Si(110), with one H on each top Si atom, reaction AsH3 → AsH2* + H* (opening one of the surface's Si-Si bonds), 1.25 nm² cell
functional: r2SCAN+rVV10
As–Si bond length of the newly formed bond in the product: 2.38 angstrom
H–Si bond length of the newly formed bond in the product: 1.50 angstrom